Computed values

interstitial C close to the interface of a nitrided SiO2 layer on 4H-SiC(11-20) (0.9 Å into the amorphous SiO2 from interface 2, bonded to 1 N at charge +2, bonded to 1 H + 1 O + 2 Si at charge -2) was studied in HSE (remark: one site in one model; the defect moves or rebonds away from this site; this method missed its lab check), where its Fermi contact term of the C-13 hyperfine interaction on the highest-spin-density atom, charge state -1 equals 72.7 MHz.

Within HSE, interstitial C near the interface of Al2O3 on 4H-SiC(0001) (3.6 Å into the 4H-SiC from interface 2, the C face, (000-1), of 4H-SiC against Al2O3, bonded to 1 C + 3 Si at charge +2, bonded to 1 C + 3 Si at charge -2) (remark: one site in one model; this method missed its lab check) is found to have a Fermi contact term of the C-13 hyperfine interaction on the highest-spin-density atom, charge state -1 of 78.3 MHz.